Simulation summary

* CuSbTe (C2/m): r²SCAN+rVV10 average Cu Bader charge 0.15 e, average Sb Bader charge 0.19 e, average Te Bader charge -0.34 e
* Sr2PdGa3Ge4 (P-4m2): DFT (r2SCAN) CIE 1976 lightness 79, CIE a* 0.00, CIELAB b* 5, C*_ab 5
* Cs3CeNd2S6 (C2/m): r²SCAN+rVV10 VB1–VB2 splitting in the spin channel of the VBM 1.96 eV, energy distance to the opposite-spin VBM 1.94 eV
* Li4RhO4 (P-1): r²SCAN shifted to the HSE06 gap real part of the refractive index at 589 nm with the electric field 9° off the a axis 2.81, real part of the refractive index at 589 nm with the electric field 33° off the b axis 2.05, n(589 nm) at 32° from c 2.41